MACE-MPA-0 (machine-learned potential) gives monoclinic PtNi$_3$SiGe$_3$ (#6) a B$_0$ of 132 GPa.

PBE predicts that rhombohedral lutetium gallium aluminum oxide (LuGaAl$_2$O$_6$) (#146) has a B$_0$ of 182 GPa.